Calculated properties

ScZrCu4Ga2(11-20) surface [P-6m2, no. 187], 4.2 Å film; BEEF-vdW; WF 4.33 eV
Zr2Co2Cu(100) surface [P4/mbm, no. 127], 13.2 Å film; r2SCAN+rVV10; WF 3.64 eV
WIr, thin (110)-oriented layer, about 8 Å thick, with Rh for the outermost Ir; DFT (r2SCAN); WF 4.24 eV
Mg2Sc2Zr, thin (001)-oriented layer, about 11 Å thick (on the ordered crystal's own axes), with Ag for the outermost Mg; DFT (r2SCAN); WF 3.85 eV